Calculated properties

Calculations on TaCoIr2 (I-4m2) with MACE-MPA-0 (machine-learned potential) yield a formation energy of -0.41 eV per atom.
With vdW-DF2, we obtain for PdV (Pm-3m) a formation energy of 0.04 eV per atom.
Calculations on Ac4Se3STe2 (Cm) with DFT-r2SCAN yield a formation energy of -2.26 eV per atom.
With PET-MAD-S 1.6 (machine-learned potential), we obtain for In$_3$PAsSb (P3m1, no. 156) a formation energy of -0.29 eV per atom.
Calculations on Cs$_3$KH$_4$O$_4$ (P1, no. 1) with DFT-r2SCAN yield a formation energy of -1.40 eV per atom.
With DFT-r2SCAN, we obtain for Hf$_2$Nb$_2$CN$_3$ (P4/mmm, no. 123) a formation energy of -1.38 eV per atom.
Calculations on TaMoN2 (P321) with DFT-HSE06 yield a formation energy of -0.73 eV per atom.
Calculations on Heusler TiRu$_2$Al (Fm$\bar{3}$m, no. 225) with DFT-PBEsol yield a formation energy of -0.74 eV per atom.
With DFT-r2SCAN, we obtain for MoAl$_3$ (P6$_3$/mmc, no. 194) a formation energy of -0.17 eV per atom.
With WC, we obtain for BeMg3TeS3 (Cm) (remark: doubtful: it includes the strain energy of another functional's geometry) a formation energy of -1.07 eV per atom.
With DFT-PBEsol, we obtain for Li$_2$Na$_2$SeTe (P4mm, no. 99) a formation energy of -0.88 eV per atom.
Calculations on HfNbIr$_4$Zn$_2$ (P4/mmm, no. 123) with DFT (LDA) (remark: doubtful: it includes the strain energy of another functional's geometry) yield a formation energy of -0.58 eV per atom.
Calculations on CrIrSe (Cmcm) with vdW-DF2 yield a formation energy of -0.30 eV per atom.
Calculations on Pt$_3$S$_4$Te$_2$ (C2/m, no. 12) with rev-vdW-DF2 yield a formation energy of -0.45 eV per atom.
With LAK, we obtain for TaSiC$_2$ (R3m, no. 160) a formation energy of 0.03 eV per atom.
With DFT-HSE06, we obtain for HgCdSTe (R3m, no. 160) a formation energy of -0.40 eV per atom.
Calculations on MgHgS$_2$ (Pmmn, no. 59) with PET-OMAD-S (machine-learned potential) yield a formation energy of -0.73 eV per atom.
Calculations on Cs$_2$PoBr$_2$Cl$_4$ (I4/mmm, no. 139) with DFT-r2SCAN yield a formation energy of -1.57 eV per atom.
With r2SCAN-L, we obtain for Hf4GeC2P (P-6m2) a formation energy of -1.04 eV per atom.
With DFT-r2SCAN, we obtain for Ba$_3$LaY$_3$O$_9$ (R3, no. 146) a formation energy of -3.42 eV per atom.
Calculations on Sr$_2$OsO$_6$ (P$\bar{3}$, no. 147) with DFT-r2SCAN yield a formation energy of -2.09 eV per atom.
Calculations on SrMgGa$_2$ (Fm$\bar{3}$m, no. 225) with mBEEF yield a formation energy of -0.23 eV per atom.
With DFT-r2SCAN, we obtain for Pb$_4$SnS$_3$Te$_2$ (Imm2, no. 44) a formation energy of -0.51 eV per atom.
With DFT-HSE06, we obtain for RbKO (R-3m) a formation energy of -0.94 eV per atom.
Calculations on Pt4Cu (I4/mmm) with r2SCAN+SOC yield a formation energy of -0.05 eV per atom.
Calculations on LaYSc$_2$Au$_4$In$_4$ (C2/m, no. 12) with PET-OMAD-S (machine-learned potential) yield a formation energy of -0.68 eV per atom.
With DFT-PBEsol, we obtain for GeAl$_2$O$_4$ (Ama2, no. 40) a formation energy of -2.45 eV per atom.
With SevenNet-l3i5 (machine-learned potential), we obtain for Ni$_2$Cu$_3$Al$_3$ (P$\bar{6}$2m, no. 189) a formation energy of -0.37 eV per atom.
With DFT-PBEsol, we obtain for A15 Mo3Sn (Pm-3n) a formation energy of 0.01 eV per atom.
Calculations on CaPdCu (Imma) with optPBE-vdW (remark: doubtful: it includes the strain energy of another functional's geometry) yield a formation energy of -0.53 eV per atom.
With DFT-r2SCAN, we obtain for Mg2LiInS4 (I-42m) a formation energy of -1.41 eV per atom.
With DFT-r2SCAN, we obtain for HfTi$_2$GeO$_8$ (Cmm2, no. 35) a formation energy of -3.01 eV per atom.